We ran DFT (PBEsol) on a film with its surfaces parallel to the (100) planes of ZrRu2Si2 (about 8 Å thick (on the ordered crystal's own axes), with Ni for the outermost Ru) and found that its net moment is 0.04 μB per atom.

We ran DFT (PBEsol) on MnMoPtNi (Pmmm) (remark: doubtful) and found that its net moment is 0.27 μB per atom.